Formula; Symmetry; Case; Method; Remark; Result
cleavage of the Sc–N bond by H₃PO₄ in water for the ScF₂(H₂O)-NHSc(OH)₂(H₂O) cluster model of ScN; -; 3 further explicit waters, etchant at 1 mol/L, a path on which the metal first binds the new group; ωB97M-V/SMD//B3LYP-D4; "this method missed its lab check; the metal has fewer neighbors than in many solids, so may react far more easily than its film; the metal may hold too few waters; ωB97M-V's barriers on metals are below measured ones; forms with a further bridge, which can be much lower, were left out"; "gas-phase electronic contribution to ΔG‡ at 25 °C -65.5 kJ/mol; continuum solvation contribution to ΔG‡ at 25 °C 131.5 kJ/mol; ZPE contribution to ΔG‡ at 25 °C -6.7 kJ/mol; thermal enthalpy term in the activation free energy at 25 °C -1.5 kJ/mol; entropy term (-TΔS) of the free energy barrier at 25 °C 3.2 kJ/mol"
reaction SiN(CH3)2* → N(CH3)2* + Si* on Ni/Si-terminated NiSi(010) (axes b < a < c); -; -; RPBE//rev-vdW-DF2; not checked against measurements; reaction energy at infinite separation of the adsorbed species 0.09 eV
one Se atom on free-standing monolayer h-BN with a four-atom hole (one N and its three neighbours) whose 6 rim atoms are replaced by O; -; at the transition state for passing through; rev-vdW-DF2 on r2SCAN+rVV10 geometries; -; net spin moment 2 Bohr magnetons
gaseous MgCl(NEtMe)⁺; -; doublet, cation of: chloro(ethylmethylamido)magnesium; ωB97X-D3(BJ); -; "Mg partial atomic charge (Hirshfeld) 0.75 e; Cl partial atomic charge (Hirshfeld) -0.30 e; Hirshfeld charge on the NEtMe ligand 0.55 e; Hirshfeld atomic spin population of magnesium 0.03; Hirshfeld atomic spin population of chlorine 0.00; integrated Hirshfeld spin density on the ethylmethylamido ligand 0.96"
Mo; Im-3m; Ru-O pair (Ru on Mo's site and interstitial O), 108-site supercell, 1.96 Å apart, sharing no host neighbours, O beside 4 Mo; r2SCAN; -; "V_rel(pair) − ΣV_rel(isolated defects) -0.1 Å^3; largest displacement among the host lattice atoms 0.31 angstrom; partial charge on ruthenium from Bader analysis -0.56 e; minimum Ru-Mo distance 2.49 angstrom; distance of the ruthenium atom from its nominal lattice position 0.43 angstrom; partial charge on oxygen from Bader analysis -1.21 e"
(0001)-oriented beta-Si₃N₄ with surface concentrations of 6.0 NH₂/nm2 and 6.0 NH/nm2; -; "reaction B-N-H* + AlCl3 → B-N-AlCl2* + HCl (next cycle's ligand exchange; following N-H* + BCl3 → N-BCl2* + HCl and then N-BCl2* + NH3 → N-BCl(NH2)* + HCl and then N-BCl(NH2)* + NH3 → N-B(NH2)2* + HCl; the grafted B is bonded to one NH of the surface), 1.50 nm² cell"; r2SCAN+rVV10; -; "TS bond length of the new Al-N bond 1.86 angstrom; saddle-point distance R(N···H) of the bond broken in the reaction 1.26 angstrom; saddle-point distance R(Al···Cl) of the bond broken in the reaction 3.51 angstrom"
atomic F adsorbed on Si-terminated C54-TiSi2(111) precovered with 13.2 F per nm²; -; 1.36 nm² cell; optB88-vdW//rev-vdW-DF2; "the same calculation in rev-vdW-DF2 missed its lab check on clean surfaces; the surface itself rearranges; the layer rearranges into a lower form than its reference; the layer has a lower arrangement that the search missed; the search may have missed a lower arrangement of the layer; may include a further rebuilding of the surface; the layer is metastable"; surface binding energy of the adsorbate, Eb (negative if bound) -5.90 eV
Pt_Si–H complex near the Si(001)/Si₄O₅N₂ interface; -; 3.4 Å into the Si from interface 1; HSE06; "one site in one model; shallow levels aren't counted"; "stable charge state at the Si VBM 1 e; q(EF = EC), Si -1 e"
ordered Hf₀.₅Zr₀.₅O₂; Pc; La–Sc defect pair (La_Zr–Sc_Hf), polar orthorhombic phase, Hf and Zr in alternate (001) planes, charge -1, spin 1/2, about C1 symmetry, nucleus: O with 1 O at 2.09 Å, 1 Sc at 2.09 Å, 1 Zr at 2.09 Å and 1 La at 2.31 Å, with the most spin; DD-PBE0 on HSE06 geometries; this charge is never the stable one; "¹⁷O Fermi contact term -57.1 MHz; anisotropic ¹⁷O hyperfine coupling constant b (A∥ = a + 2b) -87.0 MHz; oxygen-17 quadrupole coupling constant (QCC) -9.14 MHz; spin density integrated over the atom's Voronoi cell 0.534 electrons"
an adlayer of hfac on Al/Cu-terminated η2-CuAl(001) (axes b < c < a); -; 1.48 nm² cell, hfac: hexafluoroacetylacetonate; rev-vdW-DF2; "at best metastable in rev-vdW-DF2; a forced packing, past saturation"; "WF at 3.4 per nm² 4.98 eV; mean Bader charge per adsorbate at 3.4 per nm² -1.30 e"
GeSe₂ glass; -; reaction Se-Se + HCl → Se-Cl + H-Se of one molecule with one Se-Se bond, at one 2.4 Å bond picked for a low transition state, with the attacked Se bonded to 1 Ge and 1 Se, and the leaving Se to 1 Ge and 1 Se at an angle of 94° to the bond; rev-vdW-DF2 on r2SCAN+rVV10 geometries; "barely checked against measurements; a learned potential made the glass; probably about 0.2 eV too low, to judge by coupled cluster on molecules; the highest of 2 saddles"; "E(TS) − E(free molecule) − E(empty glass) 1.14 eV; barrier height from the molecule's lowest-energy configuration adjacent to the bond 0.99 eV"
gaseous SeMe(NEt2); -; name: (diethylamido)(methyl)selenium; ωB97M-V//ωB97X-D3(BJ); -; "Se 4p weight in the excess-electron MO of the fragmented anion 90 %; H 1s weight in the excess-electron MO of the fragmented anion 4 %; r.m.s. radius of the captured electron's orbital in the anion after dissociation 1.8 angstrom"